First-principles data

Formula & Space group & Theory & Result \\
\hline
SnBaTeO$_{6}$ & P$\bar{3}$1c, trigonal & DFT-r2SCAN & per-atom electron population of the occupied Ba(5p) states 5.9; centroid of the occupied Ba 5p PDOS (E$_{VBM}$ = 0) -9.73 eV; per-atom electron population of the occupied Sn(5s) states 0.7; centroid of the occupied Sn 5s PDOS (E$_{VBM}$ = 0) -5.82 eV; per-atom electron population of the occupied Sn(5p) states 0.9; centroid of the occupied Sn 5p PDOS (E$_{VBM}$ = 0) -3.31 eV \\
SnNi$_{8}$Y$_{3}$ & R3m, rhombohedral & DFT-r2SCAN & per-atom electron population of the occupied Sn(5p) states 2.9; normalized first moment of the occupied Sn 5p projected density of states about E$_{F}$ -3.81 eV \\
AsTe & I4/mmm, tetragonal & r2SCAN+rVV10 & per-atom electron population of the occupied Te(5p) states 3.9; normalized first moment of the occupied Te 5p projected density of states about E$_{F}$ -3.57 eV \\
C$_{16}$H$_{20}$Cu$_{2}$MgN$_{2}$O$_{22}$ & P$\bar{1}$, triclinic & r2SCAN+rVV10 & per-atom electron population of the occupied N(2p) states 1.8; centroid of the occupied N 2p PDOS (E$_{VBM}$ = 0) -7.82 eV; per-atom electron population of the occupied H(1s) states 0.4; centroid of the occupied H 1s PDOS (E$_{VBM}$ = 0) -6.75 eV; per-atom electron population of the occupied Cu(3d) states 9.2; centroid of the occupied Cu 3d PDOS (E$_{VBM}$ = 0) -1.88 eV \\
V$_{2}$YLaO$_{8}$ & I$\bar{4}$m2, tetragonal & DFT-r2SCAN & per-atom electron population of the occupied La(5d) states 1.1; centroid of the occupied La 5d PDOS (E$_{VBM}$ = 0) -2.43 eV; per-atom electron population of the occupied La(4f) states 0.2; centroid of the occupied La 4f PDOS (E$_{VBM}$ = 0) -1.46 eV; per-atom electron population of the occupied Y(4d) states 1.1; centroid of the occupied Y 4d PDOS (E$_{VBM}$ = 0) -2.42 eV \\
BiHgSr$_{2}$P & P2$_{1}$/m, monoclinic & r2SCAN+rVV10 & per-atom electron population of the occupied P(3p) states 4.8; normalized first moment of the occupied P 3p projected density of states about E$_{F}$ -2.20 eV \\
Fe$_{4}$Hf$_{5}$Sc & P4/mmm, tetragonal & DFT-r2SCAN & per-atom electron population of the occupied Sc(3d) states 1.8; normalized first moment of the occupied Sc 3d projected density of states about E$_{F}$ -1.13 eV; per-atom electron population of the occupied Hf(5d) states 3.1; normalized first moment of the occupied Hf 5d projected density of states about E$_{F}$ -2.26 eV; per-atom electron population of the occupied Fe(3d) states 6.9; normalized first moment of the occupied Fe 3d projected density of states about E$_{F}$ -1.72 eV \\
MnKAs & P4/nmm, tetragonal & r2SCAN+rVV10 & per-atom electron population of the occupied As(4p) states 4.6; centroid of the occupied As 4p PDOS (E$_{VBM}$ = 0) -2.28 eV \\
PuCd$_{2}$O$_{5}$ & Cmcm, orthorhombic & r2SCAN+U & per-atom electron population of the occupied Cd(4d) states 9.9; centroid of the occupied Cd 4d PDOS (E$_{VBM}$ = 0) -6.88 eV; per-atom electron population of the occupied Pu(6d) states 1.6; centroid of the occupied Pu 6d PDOS (E$_{VBM}$ = 0) -3.64 eV; per-atom electron population of the occupied Pu(5f) states 4.7; centroid of the occupied Pu 5f PDOS (E$_{VBM}$ = 0) -2.01 eV \\
Ni$_{5}$SbP$_{6}$O$_{24}$ & R3, rhombohedral & r2SCAN+U & per-atom electron population of the occupied Ni(3d) states 8.1; centroid of the occupied Ni 3d PDOS (E$_{VBM}$ = 0) -2.60 eV; per-atom electron population of the occupied Sb(5s) states 0.7; centroid of the occupied Sb 5s PDOS (E$_{VBM}$ = 0) -10.46 eV; per-atom electron population of the occupied Sb(5p) states 1.1; centroid of the occupied Sb 5p PDOS (E$_{VBM}$ = 0) -7.22 eV \\
In$_{2}$AgSc & P4/mmm, tetragonal & DFT-r2SCAN & per-atom electron population of the occupied In(5p) states 2.3; normalized first moment of the occupied In 5p projected density of states about E$_{F}$ -2.91 eV \\
Ce3PdS6 & Cmc21 & DFT-r2SCAN & per-atom electron population of the occupied Ce(5d) states 2.1; per-atom electron population of the occupied Ce(4f) states 1.0; centroid of the occupied Ce 4f PDOS (E$_{VBM}$ = 0) -1.26 eV; per-atom electron population of the occupied Pd(4d) states 9.0; centroid of the occupied Pd 4d PDOS (E$_{VBM}$ = 0) -2.23 eV; per-atom electron population of the occupied S(3p) states 4.5 \\
HgSb$_{2}$ & I4$_{1}$/amd, tetragonal & r2SCAN+rVV10 & per-atom electron population of the occupied Hg(5d) states 9.9; normalized first moment of the occupied Hg 5d projected density of states about E$_{F}$ -7.28 eV; per-atom electron population of the occupied Sb(5s) states 1.8; normalized first moment of the occupied Sb 5s projected density of states about E$_{F}$ -9.18 eV; per-atom electron population of the occupied Sb(5p) states 3.4; normalized first moment of the occupied Sb 5p projected density of states about E$_{F}$ -3.13 eV \\
ScIrZn4 & F-43m & DFT-r2SCAN & per-atom electron population of the occupied Sc(3d) states 2.2; centroid of the occupied Sc 3d PDOS (E$_{VBM}$ = 0) -2.58 eV; per-atom electron population of the occupied Ir(5d) states 8.4; centroid of the occupied Ir 5d PDOS (E$_{VBM}$ = 0) -2.68 eV; per-atom electron population of the occupied Zn(3d) states 9.9; centroid of the occupied Zn 3d PDOS (E$_{VBM}$ = 0) -8.01 eV \\
Ti$_{4}$Fe$_{6}$O$_{15}$ & P$\bar{1}$, triclinic & r2SCAN+U & per-atom electron population of the occupied Fe(3d) states 6.0; centroid of the occupied Fe 3d PDOS (E$_{VBM}$ = 0) -4.66 eV; per-atom electron population of the occupied Ti(3d) states 1.9; centroid of the occupied Ti 3d PDOS (E$_{VBM}$ = 0) -4.86 eV; per-atom electron population of the occupied O(2p) states 5.1; centroid of the occupied O 2p PDOS (E$_{VBM}$ = 0) -4.31 eV \\
PaNiKO$_{4}$ & Imma, orthorhombic & r2SCAN+U & per-atom electron population of the occupied K(3p) states 5.9; centroid of the occupied K 3p PDOS (E$_{VBM}$ = 0) -11.16 eV; per-atom electron population of the occupied Ni(3d) states 8.2; centroid of the occupied Ni 3d PDOS (E$_{VBM}$ = 0) -3.03 eV; per-atom electron population of the occupied Pa(6d) states 1.6; centroid of the occupied Pa 6d PDOS (E$_{VBM}$ = 0) -3.25 eV \\
PtLi & P$\bar{6}$m2, hexagonal & DFT-r2SCAN & per-atom electron population of the occupied Pt(5d) states 9.2; normalized first moment of the occupied Pt 5d projected density of states about E$_{F}$ -3.37 eV \\
Ac(OH)S & P3m1 & DFT-r2SCAN & per-atom electron population of the occupied H(1s) states 0.3; centroid of the occupied H 1s PDOS (E$_{VBM}$ = 0) -6.50 eV; per-atom electron population of the occupied S(3p) states 4.7; centroid of the occupied S 3p PDOS (E$_{VBM}$ = 0) -1.02 eV \\
Y₂MnIr₃P₄ & No. 115 & DFT-r2SCAN & per-atom electron population of the occupied P(3p) states 3.6; normalized first moment of the occupied P 3p projected density of states about E$_{F}$ -5.18 eV \\
BiZn$_{2}$KRbAs & P3m1, trigonal & r2SCAN+rVV10 & per-atom electron population of the occupied Rb(4p) states 6.0; normalized first moment of the occupied Rb 4p projected density of states about E$_{F}$ -12.36 eV; per-atom electron population of the occupied K(3p) states 6.0; normalized first moment of the occupied K 3p projected density of states about E$_{F}$ -14.94 eV; per-atom electron population of the occupied Zn(3d) states 10; normalized first moment of the occupied Zn 3d projected density of states about E$_{F}$ -7.68 eV \\
Zr4ZnGaN2 & P-6m2 & DFT-r2SCAN & per-atom electron population of the occupied Ga(4p) states 2.2; normalized first moment of the occupied Ga 4p projected density of states about E$_{F}$ -2.31 eV; per-atom electron population of the occupied N(2p) states 4.0; normalized first moment of the occupied N 2p projected density of states about E$_{F}$ -5.26 eV \\
tavorite-type LiNiSO$_{4}$F & - & r2SCAN+U & per-atom electron population of the occupied Ni(3d) states 8.2; centroid of the occupied Ni 3d PDOS (E$_{VBM}$ = 0) -2.00 eV; per-atom electron population of the occupied S(3p) states 1.2; centroid of the occupied S 3p PDOS (E$_{VBM}$ = 0) -6.43 eV; per-atom electron population of the occupied O(2p) states 5.0; centroid of the occupied O 2p PDOS (E$_{VBM}$ = 0) -3.16 eV \\
C$_{15}$H$_{13}$NO$_{4}$ & P$\bar{1}$, triclinic & r2SCAN+rVV10 & per-atom electron population of the occupied N(2p) states 3.5; centroid of the occupied N 2p PDOS (E$_{VBM}$ = 0) -6.52 eV \\
Sn$_{5}$Ni$_{3}$Sb & P2/m, monoclinic & DFT-r2SCAN & per-atom electron population of the occupied Sb(5s) states 1.7; normalized first moment of the occupied Sb 5s projected density of states about E$_{F}$ -9.44 eV; per-atom electron population of the occupied Sb(5p) states 3.3; normalized first moment of the occupied Sb 5p projected density of states about E$_{F}$ -3.33 eV \\
RuV$_{3}$Ta$_{2}$ & R$\bar{3}$m, rhombohedral & DFT-r2SCAN & per-atom electron population of the occupied Ta(5d) states 4.0; normalized first moment of the occupied Ta 5d projected density of states about E$_{F}$ -2.25 eV; per-atom electron population of the occupied V(3d) states 3.9; normalized first moment of the occupied V 3d projected density of states about E$_{F}$ -1.96 eV; per-atom electron population of the occupied Ru(4d) states 7.2; normalized first moment of the occupied Ru 4d projected density of states about E$_{F}$ -3.55 eV \\
CeOs4P12 & Im-3 & DFT-r2SCAN & per-atom electron population of the occupied P(3p) states 3.4; centroid of the occupied P 3p PDOS (E$_{VBM}$ = 0) -4.16 eV \\
Bi$_{3}$LiO$_{4}$I$_{2}$ & Amm2, orthorhombic & DFT-r2SCAN & per-atom electron population of the occupied I(5p) states 5.5; centroid of the occupied I 5p PDOS (E$_{VBM}$ = 0) -1.47 eV \\
vacancy-ordered double perovskite SnCs$_{2}$Cl$_{6}$ & - & r2SCAN+rVV10 & per-atom electron population of the occupied Cs(5p) states 6.0; centroid of the occupied Cs 5p PDOS (E$_{VBM}$ = 0) -5.60 eV; per-atom electron population of the occupied Sn(5s) states 1.0; centroid of the occupied Sn 5s PDOS (E$_{VBM}$ = 0) -7.45 eV; per-atom electron population of the occupied Sn(5p) states 1.8; per-atom electron population of the occupied Cl(3p) states 5.5 \\
C28H38Br2Cu2N2P2PtS2 & P-1 & r2SCAN+rVV10 & per-atom electron population of the occupied Cu(3d) states 9.7; centroid of the occupied Cu 3d PDOS (E$_{VBM}$ = 0) -1.37 eV; per-atom electron population of the occupied C(2p) states 3.0; centroid of the occupied C 2p PDOS (E$_{VBM}$ = 0) -5.46 eV; per-atom electron population of the occupied P(3p) states 2.4; centroid of the occupied P 3p PDOS (E$_{VBM}$ = 0) -4.48 eV \\
K2Hg2CdSe4 & C2/m & r2SCAN+rVV10 & per-atom electron population of the occupied K(3p) states 6.0; centroid of the occupied K 3p PDOS (E$_{VBM}$ = 0) -13.82 eV; per-atom electron population of the occupied Hg(5d) states 10; centroid of the occupied Hg 5d PDOS (E$_{VBM}$ = 0) -6.69 eV; per-atom electron population of the occupied Cd(4d) states 10; centroid of the occupied Cd 4d PDOS (E$_{VBM}$ = 0) -8.41 eV \\
Sr2MgReN4 & P21/m & DFT-r2SCAN & per-atom electron population of the occupied Re(5d) states 4.5; normalized first moment of the occupied Re 5d projected density of states about E$_{F}$ -6.55 eV; per-atom electron population of the occupied N(2p) states 4.5; normalized first moment of the occupied N 2p projected density of states about E$_{F}$ -4.97 eV \\
C$_{7}$H$_{10}$Cl$_{2}$F$_{6}$N$_{3}$O$_{4}$P$_{3}$ & P2$_{1}$, monoclinic & r2SCAN+rVV10 & per-atom electron population of the occupied F(2p) states 5.2; centroid of the occupied F 2p PDOS (E$_{VBM}$ = 0) -5.16 eV \\